Compound	Symmetry	Case	Method	Remark	Mass-weighted displacement ΔQ between the charge states (+1/0) [amu^½ Å]	Largest displacement of an atom between the charge states (+1/0) [Å]
HfSiO₄ (hafnium silicate)	I4₁/amd	Si vacancy (V_Si), spin magnetic moments of 3 and 2 μB in charge states +1 and 0, respectively	HSE06 hybrid DFT	the same atoms are lower as another defect; the spin is unsure	3.54	0.18